DFT results

With WC, we obtain for a (110) slab of CsCl-type FeTi (12.4-Å-thick slab) a WF of 4.51 eV. With vdW-DF2, we obtain for a (101̄0) slab of FeS₂Ti (space group P3̄m1, trigonal) (11.6-Å-thick slab) (remark: doubtful) a WF of 4.81 eV. Calculations on a (110) slab of CoNiW₂ (space group Pmmm, orthorhombic) (6.5-Å-thick slab) with DFT (PBE) yield a theoretical E_gap of 0.00 eV. Calculations on a (110) slab of PtRh (space group P4/mmm, tetragonal) (5.8-Å-thick slab) with PET-OMAD-S (machine-learned potential) yield a surface energy of 2.34 J/m². With MACE-MPA-0 (machine-learned potential), we obtain for GeSi₅ (space group C2/m, monoclinic) a formation energy of 0.01 eV per atom. Calculations on the Zn(Al) defect (next to 4 Al and 10 Li) in Al₄Li₅ (space group P3̄m1, trigonal) (1 out of 16) with DFT (PBE) yield a D(E) averaged from about 0.4 eV below to about 0.4 eV above EF of 0.174 states/eV per atom. With rVV10, we obtain for a nanosheet of PtS₃Se₃Sn₂ (space group Cm, monoclinic) (1-layer slab) an energy of cleavage of 0.40 J/m². Calculations on B2 CdSc (space group Pm3̄m, cubic) with DFT (PBEsol) yield an atomic volume of 21.2 Å^3/atom. Calculations on a (111) slab of BiMg₃ (space group Pm3̄m, cubic) (15.8-Å-thick slab) with PBEsol+D3(BJ) yield a WF of 3.69 eV. With DFT-LDA, we obtain for the W(Mo) defect in MoNbTe₄ (space group P6̄m2, hexagonal) (1 out of 4) a D(E) averaged from about 0.4 eV below to about 0.4 eV above EF of 0.450 states/eV per atom. Calculations on a (010) slab of O₅TaV (space group P2₁/m, monoclinic) (3.7-Å-thick slab) with r2SCANh yield a theoretical lowest direct bandgap of 3.147 eV. With DFT-LDA, we obtain for Ge₂InO₇Sc (space group C2, monoclinic) an atomic volume of 12.3 Å^3/atom. With SCAN, we obtain for the Mg(Na) defect in F₂HNa (space group I4/mcm, tetragonal) (1 out of 8) (remark: doubtful: it includes the strain energy of another functional's geometry) a substitution energy E_sub of 2.88 eV. Calculations on LaRu₃Si₂ (space group P6/mmm, hexagonal) with DFT (PBE) (remark: doubtful: the average over energy may be far from the value at the Fermi level itself, and can even change the other way) yield a D(E) averaged from about 0.4 eV below to about 0.4 eV above EF of 0.857 states/eV per atom. With DFT (PBE), we obtain for a (111) slab of bcc Fe (space group Im3̄m, cubic) (8.1-Å-thick slab) a net magnetization of 2.31 Bohr magnetons per atom. Calculations on Al3P2As (space group Imm2) with DFT-LDA yield a lattice parameter a of 3.895 angstrom, a unit cell dimension b of 11.69 angstrom and a c lattice constant of 5.508 angstrom. Calculations on MoSSe₃Ta (space group P3m1, trigonal) with PBE+D3(BJ) yield a lattice parameter a of 3.322 angstrom and a c lattice constant of 12.49 angstrom. With HSE06@PBE, we obtain for a (112̄0) slab of Li₂NbO₆Ta (space group R3̄, rhombohedral) (10.3-Å-thick slab) an electron affinity (EA) of 3.02 eV. With DFT (PBE), we obtain for a (0001) slab of ScZn₃ (space group P6₃/mmc, hexagonal) (4.4-Å-thick slab) a mean nearest-neighbour distance of 2.705 angstrom, a geometric slab thickness excluding atomic radii of 2.582 angstrom and a minimum distance between any two atoms of 2.671 angstrom. Calculations on KLaSiCO6 (space group Pmn21) with SevenNet-0 (machine-learned potential) yield an atomic volume of 15.7 Å^3/atom. Calculations on the In(Zn) defect in GaO₄YZn (space group R3m, rhombohedral) (1 out of 4) with DFT (PBEsol) yield a lattice parameter a of 3.458 angstrom, a c lattice constant of 25.54 angstrom, an average of the 4 shortest interatomic distances from the doping site of 2.135 angstrom and a volume change per atom of 2.836 %. In the lab, undoped HfO2 (phase not stated) shows a band gap of 5.68 eV (approximate value). Calculations on the Zr(Hf) defect in HfO₂ (space group P4₂/nmc, tetragonal) (1 out of 8) with HSE06@PBE yield a theoretical width of the largest electronic gap close to EF of 6.455 eV and a theoretical energy of the lowest unoccupied state relative to the highest occupied state of 6.455 eV. Calculations on Ni substituting for Co in Heusler TiCo2Sn (space group Fm-3m) (25% Ni) with DFT (r2SCAN) yield a D(E) averaged from about 0.4 eV below to about 0.4 eV above EF of 0.404 states/eV per atom, a total spin moment ms of the cell of 4.083 μ_B and a largest single-site spin moment (m_max) of 1.343 μ_B. Calculations on a (100) slab of BaO₃Zr (space group I4/mcm, tetragonal) (11.9-Å-thick slab) with DFT (r2SCAN) yield an electron affinity (EA) of 2.12 eV.